Computed values

transition-state theory on rev-vdW-DF2//r²SCAN+rVV10 run on H-terminated Si(001)-(2×1), reaction GeH4(g) + H* → GeH3* + H2(g) (exchange with a surface group; the molecule's Ge atom gives one of its own H atoms to the leaving group, and takes the surface's) at a surface Si atom, 2.36 nm² surface cell (remark: not checked against measurements) finished: log10 of the number of barrier crossings per second per free site from the gas at 1 Torr, 400 °C = -8.2, log10 of the number of barrier crossings per second per free site from the gas at 1 Torr, 600 °C = -5.1, log10 of the number of barrier crossings per second per free site from the gas at 1 Torr, 800 °C = -3.1, log10 of the number of barrier crossings per second per free site from the gas at 1 Torr, 1000 °C = -1.7
scalar-relativistic Hartree-Fock run on P–V pair (neutral atoms, isolated), lowest state found, E(AB) − E(A) − E(B) (remark: not checked against measurements) finished: pair interaction energy at an interatomic distance of 0.15 Å = 11785.4 eV, pair interaction energy at an interatomic distance of 0.2 Å = 6753.0 eV, pair interaction energy at an interatomic distance of 0.25 Å = 4314.7 eV, pair interaction energy at an interatomic distance of 0.3 Å = 2902.2 eV, pair interaction energy at an interatomic distance of 0.35 Å = 1972.8 eV, pair interaction energy at an interatomic distance of 0.4 Å = 1386.0 eV
GGA-PBEsol run on substitutional Mn on the Al site at the Σ5 (210)[001] symmetric tilt grain boundary in L1₂-ordered Al3Sc, one solute per 1.12 nm² of boundary area (remark: not checked against measurements) finished: change in ideal work of separation per segregant atom, Rice-Wang thermodynamic model, segregant at its most favourable site on either fracture surface (negative if embrittling) = 0.63 eV
r²SCAN run on amorphous phase of In-Ga-Zn-O with 2:1:2 cation stoichiometry, O atom (bonded to 2 In and 1 Ga at 1.83 to 2.09 Å), melt-quench model no. 3, without defects (remark: such values missed their lab check; a learned potential made the glass) finished: oxygen-17 quadrupolar coupling C_Q = 5.44 MHz, electric-field-gradient (EFG) asymmetry η = 0.29